DFT results

(10-10) face of beta-Si₃N₄ bearing 4.5 NH₂ and 4.5 NH species per square nanometre, Cl atom (bonded to Zr; one of 2 alike) of intact adsorbed ZrCl4, adsorption density 0.76 nm⁻² by r²SCAN ΔSCF on r²SCAN+rVV10 geometries (remark: not checked against measurements) → chemical shift ΔEb of the chlorine 2p3/2 binding energy relative to chlorine bonded to zirconium in ZrCl₄ vapour -3.76 eV, initial-state contribution to the Cl 2p3/2 core-level shift relative to Cl bonded to Zr in gas-phase ZrCl₄ -2.77 eV, screening contribution to the Cl 2p3/2 binding energy shift with respect to Cl bound to Zr in gaseous ZrCl₄ -0.99 eV